DFT results

formula	space group	case	theory	remark	result
gas-phase dissociative electron attachment e⁻ + GaMe(OEt) → GaMe + OEt⁻	-	-	B2GP-PLYP-D3(BJ)//ωB97X-D3(BJ)	not checked against measurements	thermochemical threshold energy at 0 K 0.76 eV
carbon-doped oxide (SiCOH) with one CH3 for every three Si (amorphous Si30C10O55H30 model)	-	one Kr atom, one amorphous cell, at the diffusion path's bottleneck, nearest atom 1.07 Å from its center in the gas-free matrix, minimum penetrant–matrix distance Kr–H 2.66 Å	r2SCAN+rVV10	the glass is a bond-switching model	length of the hop over the barrier 4.4 Å; largest net move of an atom of the glass in the hop over the barrier 1.4 Å; barrier of that single hop from its shallower side (at coarser settings) 0.14 eV; barrier of that single hop from its deeper side (at coarser settings) 0.47 eV
Si(100)-(2×1), with one Cl on each dimer atom	-	etch step (*Si)2(*SiCl)CCl + HCl(g) → (*Si)(*SiCl)CHCl + *SiCl (HCl breaking the C-Si back bond; C in place of the reacting Si atom), 1.18 nm² cell	RPBE//r2SCAN+rVV10	r2SCAN+rVV10 missed its lab check on barriers; a higher saddle may lie on the way	activation barrier (from the adsorbed state) 2.43 eV; transition-state energy (relative to the separated reactants) 2.49 eV; reverse barrier 1.83 eV; overall barrier (largest rise from any state to a later one) 2.49 eV
gas-phase reaction TaBr → Ta + Br	-	-	ωB97M-V//PBE0-D3(BJ)	spin-orbit coupling is treated only roughly; a ground state's spin is unsure	bond dissociation enthalpy at 298 K 321.8 kJ/mol; Gibbs energy of reaction at 298 K and 1 bar 294 kJ/mol; Gibbs energy of reaction at 500 K and 1 bar 275 kJ/mol; Gibbs energy of reaction at 700 K and 1 bar 256 kJ/mol
the gas-phase dissociative electron attachment e⁻ + RuO2Cl2 → RuOCl2 + O⁻	-	-	B2GP-PLYP-D3(BJ)//ωB97X-D3(BJ)	not checked against measurements; a ground state's spin is unsure	thermochemical threshold energy at 0 K 2.77 eV
CH2NH adsorbed on Al-terminated γ-TiAl(110)	-	-	optB88-vdW//rev-vdW-DF2	the same calculation in rev-vdW-DF2 missed its lab check	adsorption energy (negative if bound) -1.60 eV; formation energy (against CH4(g), NH3(g) and H2(g)) 0.74 eV
cubic Y2O3	Ia-3, no. 206	Y vacancy, charge +2, spin 3/2, on the Y site with 6 O at a mean 2.28 Å, about C2 symmetry, nucleus: O with 4 Y at 2.28 to 2.31 Å, 6.05 Å from the atom with the most spin, mean of 2 alike	HSE06	the state is in doubt; the ground state is unsure	principal ¹⁷O hyperfine value (smallest in size) 0.01 MHz; principal ¹⁷O hyperfine value (middle in size) 0.02 MHz; principal ¹⁷O hyperfine value (largest in size) -3.04 MHz; core-polarization part of the isotropic ¹⁷O hyperfine coupling 0.79 MHz
otherwise H-covered 4H-SiC(0001) with bilayer steps	-	reaction N2(g) → N2* (addition to dangling bonds; one N atom bonds to each site) at an atom of a step's edge and a top atom bonded to it (bare C and bare Si), 2.62 nm² cell	r2SCAN+rVV10	-	N-C distance at the transition state (a bond that the reaction forms) 1.85 Å; N-Si distance at the transition state (a bond that the reaction forms) 1.87 Å; lower bound on the transition state's imaginary frequency 190 cm-1
amorphous In-Ga-O with In:Ga = 1:1	-	Ga atom (neighbours O at 1.82, 1.85, 1.86 and 1.87 Å; nearest metal Ga at 3.05 Å; 4.58 Å from the defect) at an O vacancy (charge +1; the missing O was bonded to 3 Ga; nearest metals Ga at 1.8 Å, Ga at 2.0 Å, Ga at 2.5 Å, In at 3.4 Å and Ga at 3.9 Å)	HSE06 on r2SCAN geometries	not checked against measurements; a learned potential made the glass; it may ionize in a larger cell; this method's Ga and In couplings were 30 to 70% too small in two measured radicals; the isotropic part lacks core polarization; this form is never the stable one in HSE06	isotropic ⁶⁹Ga hyperfine coupling 121 MHz; principal ⁶⁹Ga hyperfine value (smallest in size) 117 MHz; principal ⁶⁹Ga hyperfine value (middle in size) 118 MHz; principal ⁶⁹Ga hyperfine value (largest in size) 128 MHz
free pair of neutral yttrium and lanthanum atoms	-	lowest-energy electronic state found	scalar-relativistic r2SCAN	-	highest occupied orbital energy (0.8 Å apart) -3.36 eV; highest occupied orbital energy (0.9 Å apart) -2.66 eV; highest occupied orbital energy (1 Å apart) -3.36 eV; highest occupied orbital energy (1.1 Å apart) -3.31 eV; highest occupied orbital energy (1.2 Å apart) -3.84 eV; highest occupied orbital energy (1.3 Å apart) -3.55 eV
tetragonal P42/nmc HfO2 with Ni substituting 9.38% of the cation sites and charge-compensating vacancies on 4.69% of the O sites	-	fully relaxed Hf29Ni3O61 supercell, one special quasi-random structure	HSE06	not checked against measurements; the tetragonal cell is distorted, and is tetragonal only on average	theoretical band gap (counting any defect levels) 4.62 eV
polar Pca2₁ phase of Hf0.5Zr0.5O2 with 6.25 cat.% Si	-	zero pressure, single Hf15Zr15Si2O64 SQS realization, uniform (no nucleation or domain walls) switching via Pbcm with through-plane O displacement past the cations	LDA	the same calculation in r2SCAN+rVV10 missed its lab check; real films switch at far lower fields	intrinsic coercive field from the path's steepest slope (forward) 19.1 MV/cm; intrinsic coercive field from the path's steepest slope (backward) 19.4 MV/cm
AlN (wurtzite), Be content 8.33% and Zr content 8.33% of cation sites	-	cell and ions relaxed to zero stress, one Al40Be4Zr4N48 SQS cell, single ferroelectric domain	PBEsol	the same calculation in r2SCAN+rVV10 missed its lab check	piezoelectric constant d33 10.9 pm/V; piezoelectric constant d31 -4.2 pm/V; piezoelectric constant d15 -3.2 pm/V; piezoelectric constant d33,f of a clamped film (along c) 7.43 pm/V
reaction Rh(NH2)2(g) + e⁻ → Rh(NH2)⁺(g) + NH2⁻(g) + e⁻	-	-	PBE0-D3(BJ)//ωB97X-D3(BJ)	not checked against measurements	thermochemical threshold energy at 0 K 9.70 eV
Mg:HfO2 in the antipolar Pbca phase, 6.25 cation% Mg, with compensating V_O on 3.12% of O sites	-	fully relaxed Hf30Mg2O62 supercell, one special quasi-random structure	HSE06 on r2SCAN+rVV10 geometries	not checked against measurements	theoretical band gap (counting any defect levels) 5.63 eV
gaseous SiH2(PH3)	-	name: dihydrido(phosphine)silicon	ωB97M-V//ωB97X-D3(BJ)	-	Si 3p share of the extra electron's orbital in the relaxed anion 63 %; H 1s share of the extra electron's orbital in the relaxed anion 15 %; P 3p share of the extra electron's orbital in the relaxed anion 10 %; P 3s share of the extra electron's orbital in the relaxed anion 6 %; share of the extra electron's orbital in the relaxed anion that lies outside the free atoms' occupied shells 6 %; root-mean-square radius of the extra electron's orbital in the relaxed anion 2.6 Å
unimolecular decomposition of the free SiF2I cation to F + SiFI⁺	-	-	ωB97M-V//ωB97X-D3(BJ)	not checked against measurements	dissociation energy at 0 K 5.93 eV
the reaction CoCp2* → Co(Cp)* + (Cp)* on Co(0001)	-	-	optB88-vdW//rev-vdW-DF2	the same calculation in rev-vdW-DF2 missed its lab check; it probably has a faster way to split; the saddle is mainly another motion than the bond's breaking	activation barrier from the adsorbed reactant 1.12 eV; energy of the transition state relative to the gas-phase reactant -0.31 eV
adsorbed Ni(CH3)Cl on Al/Ni-terminated NiAl(110)	-	-	optB88-vdW//rev-vdW-DF2	the same calculation in rev-vdW-DF2 missed its lab check	formation energy (against Ni(s), CH4(g), HCl(g) and H2(g)) -0.16 eV
Si2 Ti1	Fddd, no. 70	Zr atom occupying a Si lattice site, a < b < c	PBEsol + defect scattering theory	not checked against measurements	residual resistivity in the dilute limit (averaged over directions) 33.8 μΩ cm per at.%
SiO2(101) (α-cristobalite, single SiOH: 4.9 nm⁻²)	-	C atom (in C4H11NSi; bonded to 2 H, N and C; one of 2 alike) of the adsorbed product of the step O-SiH2(NEt2)* + H → O-SiH(NEt2)* + H2 (earlier: SiH2(NEt2)2 binds at O-H and loses NEt2 as HNEt2), surface coverage 0.61 nm⁻²	r2SCAN ΔSCF on r2SCAN+rVV10 geometries	its lab check passed, but had no case like this; the product may have lower forms	core-level C 1s binding energy (from the vacuum level of the adsorbate-free surface, calibrated to one measured line) 291.18 eV
InP (F-43m) with Cd replacing 3.12% of the In atoms (6.1×10²⁰ cm⁻³)	-	periodically repeated neutral impurity, at the pure host's r2SCAN+rVV10 lattice constants, SOC not included	TASK on r2SCAN geometries	the same calculation in HSE06 missed its lab check	theoretical change in the band gap on doping (between the host-like band edges) -0.025 eV
aqueous oxidation of the Si-Si bond of SiH2(OH)-Si(GeH3)3 (a cluster model of SiGe) by peracetic acid	-	3 more waters included explicitly, 1 mol dm⁻³ etchant, oxidation proceeds stepwise	r2SCAN-D4/SMD//B3LYP-D4	this method missed its lab check	Gibbs energy barrier at 25 °C (largest rise from the reactants or any minimum reached first) 60.0 kJ/mol; log10 of the Eyring rate per bond in s⁻¹ (25 °C, 1 mol/L of etchant) 2.3
α-Si3N4	P31c	Nb on Si's site, on the 6c site with 4 N neighbours at a mean 1.74 Å	HSE06	-	distance from the Nb atom to its nearest neighbour, N (charge -3) 2.00 Å; displacement of the Nb atom from the lattice site (charge -3) 0.37 Å